[transition-state theory on ωB97M-V//PBE0-D3(BJ)] gas-phase reaction SiCl3(NEtMe) → SiCl3(NHMe) + C2H4 (remark: not checked against measurements): log10 of the first-order rate coefficient at the high-pressure limit, in s⁻¹, at 200 °C = -20.7, log10 of the first-order rate coefficient at the high-pressure limit, in s⁻¹, at 300 °C = -14.7, log10 of the first-order rate coefficient at the high-pressure limit, in s⁻¹, at 400 °C = -10.4
[r²SCAN] InGaZnO4 quenched into the amorphous state at 270 K ps⁻¹, O atom (bonded to 1 In, 1 Ga and 1 Zn; 3.46 Å from the defect) at an O vacancy (charge +2; the missing O was bonded to 2 Ga and 1 Zn; nearest metals Ga at 2.1 Å, Ga at 2.7 Å, Zn at 2.7 Å, Ga at 3.4 Å and Zn at 3.9 Å) (remark: such values missed their lab check; a learned potential made the glass; the sign means little, as η is near 1): ¹⁷O quadrupole coupling constant (C_Q) = -2.42 MHz, electric field gradient asymmetry parameter = 0.98
[harmonic transition-state theory on RPBE//rev-vdW-DF2] the reaction CH3CCHCCH3* → CH3CCHCCH2* + H* on Al/Ni-terminated NiAl(110): log10 of the rate constant of the forward reaction in s⁻¹ at 200 °C = 7.3, log10 of the rate constant of the forward reaction in s⁻¹ at 300 °C = 8.2, log10 of the rate constant of the forward reaction in s⁻¹ at 400 °C = 8.8, log10 of the reverse rate coefficient in s⁻¹ per surface site at 300 °C, for unit coverages of the reacting species = 7.9
[rev-vdW-DF2] P substituting for one Ti atom at a depth of 5.1 Å in Si/Ti-terminated TiSi(210), axes b < c < a, P relaxes off the site (remark: this method missed its lab check on pure metals): formation energy of substitutional P at the Ti site relative to PH3(g) − 3/2 H2(g) and Ti(s) = 3.17 eV
[HSE06//r2SCAN+rVV10] initially bare AlN(10-10), after adsorbing 19.4 H per nm², 0.93 nm² cell (remark: a rebuilt layer, which a real surface needn't reach): highest occupied state of the slab's upper half relative to the vacuum level = -7.49 eV
[r2SCAN+rVV10] Si(100)-(2×1) surface made up of H–Si–Si–NH2 dimers with all NH2 groups on one side of the row, band of the antisymmetric N-H stretch of weakly hydrogen-bonded NH2 bonded to Si (one mode per cell) at the reacting site after the step N-H* + SiMe3(NMe2) → N-SiMe3* + HNMe2, 1.2 nm² cell (remark: not checked against measurements; this method's intensities are noisy on Si and Ge, and weak ones by twofold or more; the product may have lower forms): absolute IR intensity A per cell (E-field perpendicular to the surface) = 6.3 km/mol
[RPBE//rev-vdW-DF2] reaction Mo(CH3C(CH2)(CH3)N)((CH3)3CN)* → Mo((CH3)3CN)* + CH3C(CH2)(CH3)N* on Si-terminated hexagonal MoSi2(10-11) (remark: this method puts whole depositions too far uphill): energy change of the surface reaction, each species adsorbed on its own = -0.12 eV
[transition-state theory on r2SCAN+rVV10] clean Ru(0001), reaction Ru(chd)(CO)3 → Ru(chd)(CO)2* + CO* (Ru(chd)(CO)3 = tricarbonyl(1,3-cyclohexadiene)ruthenium) at a full inhibitor layer of pyridine (bound by pyridine → pyridine*; 2.5 per nm²), less one molecule per cell,, 1.57 nm² cell, gas at 10 Pa (remark: not checked against measurements; from a constrained structure, not a true saddle; other bonds change too; with estimated vibrations): Arrhenius activation energy of the reaction from the adsorbed state at 250 °C = 0.02 eV, log10(A / s⁻¹) for the reaction from the adsorbed state at 250 °C = 13.1, log10 of the rate constant from the adsorbed state in s⁻¹ at 250 °C = 12.9, log10 k_r (reverse reaction, k_r in s⁻¹) at 250 °C = 7.1, log10 of the reaction probability per surface collision at 250 °C = 0.0
[PBE0-D3(BJ)//ωB97X-D3(BJ)] gas-phase dissociative electron attachment e⁻ + Ir(EtCp)(CO) → Ir(CO)⁻ + EtCp (remark: not checked against measurements; a ground state's spin is unsure): thermochemical threshold at 0 K = 2.05 eV
[HSE06 at r2SCAN's lattice] zinc-blende GaP (space group F-43m), O on P's site next to Zn on Ga's site, charge 0, C3v symmetry, local vibrational mode: the 2nd highest of 2, in a phonon gap (remark: its lab check passed, but had no case like this): harmonic mode frequency ω (64-site supercell, Brillouin zone sampled at one point) = 284 cm⁻¹
[B2GP-PLYP-D3(BJ)//ωB97X-D3(BJ)] gas-phase dissociation NEt2 → CH3CH2NCH2 + CH3, parent molecule: diethylaminyl radical (remark: not checked against measurements): ΔE_diss(0 K) = 0.93 eV
[r2SCAN+rVV10] (-111)-oriented monoclinic HfO2 after surface hydroxylation (2.3 × 10¹⁴ terminal and 2.3 × 10¹⁴ bridging OH groups/cm²), C atom (bonded to 2 H and 2 C; 2.4 Å above the adsorbate-free surface's top heavy atom; one of 3 alike) of intact adsorbed HexSH, coverage 0.76 per nm²: minimum C–H bond length = 1.09 Å, longest C–H bond = 1.10 Å, shortest C–C bond length = 1.52 Å, length of the longest carbon–carbon bond = 1.53 Å
[HSE06 on r2SCAN+rVV10 geometries] P21/c ZrO2 with 6.25% of the cations replaced by Ti, clamped to the polar phase's (111) plane at -1% biaxial strain, in its own lowest orientation, one quasi-random Zr30Ti2O64 cell (remark: not checked against measurements; the monoclinic phase is strongly distorted): theoretical bandgap (counting any defect levels) = 5.08 eV
[PBEsol] cobalt disilicide, densely packed, square-faceted A step on the (111) facet, fluorite structure, unreconstructed, terrace ending in a whole Si-Co-Si layer, one layer high, from the vicinal (113) surface with terraces 5.4 Å wide, second lowest-energy edge termination in PBEsol at midway chemical potentials, whose least coordinated atom is Si with 5 neighbours, stoichiometric, for the Co atom with 5 neighbours within 2.76 Å: outward displacement from the bulk position normal to the vicinal surface = -0.01 Å, average bond length change relative to bulk = -1.0 %, centre of the occupied d band (ε_d − E_F) = -1.73 eV
[transition-state theory on optB88-vdW//r2SCAN+rVV10] amorphous MoO3 with 4.1 OH per nm² (a model of molybdenum's native oxide), reaction OH* + BuSH → SBu* + H2O (BuSH = butanethiol), 1.46 nm² cell, gas at 10 Pa (remark: r2SCAN+rVV10 missed its lab check on sticking probabilities; one patch of a glass that a learned potential made; with estimated vibrations): log10 of the net turnover frequency in s⁻¹ at 150 °C, neglecting competing reactions = -10.3, log10 of the net turnover frequency in s⁻¹ at 250 °C, neglecting competing reactions = -7.8, log10 of the net turnover frequency in s⁻¹ at 350 °C, neglecting competing reactions = -6.1, log10 of the net turnover frequency in s⁻¹ at 450 °C, neglecting competing reactions = -4.9
[rev-vdW-DF2] Al(CH3)2 adsorbed on the Al-terminated RuAl(100) surface pre-covered by 22.3 Ru nm⁻², 1.07 nm² cell (remark: this method missed its lab check on clean surfaces; the program warned about an electronic state; an adsorbed state may be short-lived; the layer is metastable): ΔE_f (vs. Al(s), CH4(g), H2(g)) = -1.85 eV, change in adsorbate binding energy from the clean surface (positive = weakened, negative = strengthened) = -2.70 eV
[LAK on r2SCAN geometries] amorphous In-Ga-O with In:Ga = 1:1, In atom (bonded to 5 O; to 6 O without the defect; 3.96 Å from the defect) at interstitial H (charge -1; as a hydroxyl; nearest metals Ga at 2.5 Å, In at 2.7 Å, Ga at 2.8 Å, In at 3.1 Å and Ga at 3.3 Å) (remark: such values missed their lab check, which had only other elements; a learned potential made the glass; it may ionize in a larger cell; metals trap two of the electrons, and in HSE06 such forms are almost never as stable as charge +1; includes a lasting rearrangement of the glass): ¹¹⁵In nuclear quadrupole coupling constant (C_Q) = 229 MHz
[HSE06] Si DB backed by three C atoms near the 4H-SiC(0001)/Al2O3 interface, 0.9 Å into the 4H-SiC from interface 1, the Si face, (0001), of 4H-SiC against Al2O3, total charge +1, reaction: Si-H + H on an anion → bare Si + H2 (remark: one path at one site in one model; the end was held apart, and is no minimum; the H2 is bound to the site; a doubtful saddle; no saddle lies above both ends; this method missed its lab check): E_a,rev = 0.00 eV
[transition-state theory on PBEsol] a single Ir adatom at a B step (with a triangular microfacet), with Ru in every second site of its edge, of Ir(111) (remark: the same calculation in r2SCAN+rVV10 missed its lab check on barriers; the added element's arrangement is assumed; the prefactor is assumed, and may be tenfold off): rate constant k(25 °C) per path for descent of the step by the exchange mechanism = 1600 s⁻¹, rate constant k(100 °C) per path for descent of the step by the exchange mechanism = 110000 s⁻¹, rate constant k(250 °C) per path for descent of the step by the exchange mechanism = 1.4e+07 s⁻¹, rate constant k(400 °C) per path for descent of the step by the exchange mechanism = 2.1e+08 s⁻¹
[HSE06 on r2SCAN geometries] amorphous InGaZnO_x (In/Ga/Zn molar ratio 1/1/2), O atom (bonded to 1 In and 2 Zn; 2.93 Å from the defect) at an O vacancy (charge +2; the missing O was bonded to 2 In and 2 Zn; nearest metals Zn at 2.1 Å, In at 2.1 Å, In at 2.5 Å, Zn at 2.7 Å and Zn at 3.3 Å) (remark: such values missed their lab check; a learned potential made the glass): ¹⁷O quadrupole coupling constant (C_Q) = 5.10 MHz
[scalar-relativistic CCSD(T)] free pair of neutral fluorine and cadmium atoms, lowest electronic state found, head-on collision, by centre-of-mass energy (remark: not checked against measurements): closest-approach distance at 1 eV = 1.560 Å, closest-approach distance at 3 eV = 1.491 Å, closest-approach distance at 10 eV = 1.349 Å, closest-approach distance at 30 eV = 1.164 Å, closest-approach distance at 100 eV = 0.914 Å, closest-approach distance at 300 eV = 0.687 Å
[r2SCAN+rVV10//rev-vdW-DF2] atomic F adsorbed on Al/Rh-terminated RhAl(110) (remark: the same calculation in rev-vdW-DF2 missed its lab check on binding energies): ΔG of adsorption at 200 °C and a pressure of 10 Pa, harmonic adsorbate model = -3.61 eV, ΔG of adsorption at 300 °C and a pressure of 10 Pa, harmonic adsorbate model = -3.41 eV, ΔG of adsorption at 400 °C and a pressure of 10 Pa, harmonic adsorbate model = -3.22 eV
[PBEsol + Boltzmann transport] NiSi(010) (MnP structure type) covered by a thin melt-quenched SiC overlayer, layer of 44 atoms per nm², mean of 2 samples, 114 Å² surface cell (remark: the same calculation in r2SCAN missed its lab check on pure metals; a learned potential made the layer): drift-momentum loss fraction 1 − p on electron scattering (specular = 0) = 0.916, dρ/d(1/t) per surface in the thick-film limit, averaged over transport directions = 19.92 μΩ cm nm, resistivity increase due to surface scattering times film thickness, per surface, for thick films carrying current along [100] = 15.91 μΩ cm nm, resistivity increase due to surface scattering times film thickness, per surface, for thick films carrying current along [001] = 23.94 μΩ cm nm
[transition-state theory on r2SCAN+rVV10] clean Mo(110), bis(ethylcyclopentadienyl)ruthenium adsorbed on a full inhibitor layer of butylphosphonic acid (bound by BuPO3H2 → PC4H10O3* + ½ H2; 5.9 per nm²), less one molecule per cell,, 1.54 nm² cell (remark: not checked against measurements; the reference layer relaxed to a lower form; with estimated vibrations): Arrhenius parameter E_a of molecular desorption at 250 °C = 0.55 eV, log10 of the attempt frequency for molecular desorption in s⁻¹ at 250 °C = 18.2, common logarithm of k_des in s⁻¹ for the molecularly adsorbed species leaving intact at 150 °C = 11.7, common logarithm of k_des in s⁻¹ for the molecularly adsorbed species leaving intact at 250 °C = 13.0
[r2SCAN+rVV10] free-standing ZrO2 slab (parent phase: polar orthorhombic Pca21, orientation: (010), cation layers: 12), polar axis c, bare (remark: not checked against measurements): mean bond length in cation plane 1 from each surface, averaged over both sides = 2.088 Å, mean bond length in cation plane 2 from each surface, averaged over both sides = 2.146 Å, mean bond length in cation plane 3 from each surface, averaged over both sides = 2.153 Å, mean bond length in cation plane 4 from each surface, averaged over both sides = 2.148 Å, mean bond length in cation plane 5 from each surface, averaged over both sides = 2.148 Å, mean bond length in cation plane 6 from each surface, averaged over both sides = 2.148 Å
[PBE0-D3(BJ)/SMD//B3LYP-D4 with no outer waters] aqueous conversion of [Zr(C3H2O4)(OH)3(H2O)]⁻ (distorted octahedral, singlet, ligand bound by 2 carboxyl O) to [Zr(C3H2O4)(OH)3]⁻ (trigonal bipyramidal, singlet, ligand bound by 2 carboxyl O), balanced by liquid water; ligand, in any protonation state: malonate (remark: not checked against measurements): standard free energy change ΔG° at 25 °C = 8.8 kJ mol⁻¹
[rev-vdW-DF2//r2SCAN+rVV10] amorphous SiO2 surface bearing 4.1 OH groups per nm², tetrakis(dimethylamido)hafnium adsorbed on a full inhibitor layer of trimethoxy(propyl)silane (bound by Si(nPr)(OMe)3 + H* → SiC5H13O2* + CH4O; 2.8 per nm²), 1.45 nm² cell (remark: not checked against measurements; one patch of a glass that a learned potential made; the slab has a lower form): molecular adsorption energy (negative if bound) = -0.63 eV
[rev-vdW-DF2//r2SCAN+rVV10] amorphous Al2O3 surface bearing 7.2 OH groups per nm², reaction OH* + phenol → OPh* + H2O, 1.11 nm² cell (remark: not checked against measurements; one patch of a glass that a learned potential made; the slab has a lower form): ΔE_r for forming the adsorbed products from the non-interacting reactants = -0.63 eV
[ωB97M-V//ωB97X-D3(BJ)] reactant complex of the gas-phase oxidative addition Rh(C2H4)Cp + H2O → RhH(C2H4)Cp(OH), singlet (remark: not checked against measurements): ΔH_298 with respect to the isolated reactants = -61.5 kJ mol⁻¹
[r²SCAN] hexagonal tantalum mononitride (space group No. 187), one He atom captured by the N monovacancy, He next to 2 N and 4 Ta, including the vacancy's formation, He taken from He gas, removed N referred to the pure element (remark: not checked against measurements): E_sol (no ZPE) = 8.75 eV, zero-point-corrected energy of solution ΔE_sol = 8.84 eV
[scalar-relativistic PBE0] free pair of neutral rubidium and gold atoms, lowest electronic state found, classical scattering by the repulsive part of the potential, by centre-of-mass energy (remark: not checked against measurements): elastic momentum-transfer cross section Q_m at 100 eV = 5.16 Å², elastic momentum-transfer cross section Q_m at 300 eV = 3.36 Å², elastic momentum-transfer cross section Q_m at 1000 eV = 1.94 Å², elastic momentum-transfer cross section Q_m at 3000 eV = 1.06 Å²
[LAK] extra O atom at an interstitial site in an Ru(0001)/a-Al2O3/Ru(0001) sandwich, 1.4 Å from the electrode's outer plane at interface 1, 10.5×10¹³ per cm² (remark: one site in one model; includes a wider rearrangement of the stack; only its sign was checked against measurements): change in electron barrier height, ΔΦ_B,n (positive = higher EWF) = -0.19 eV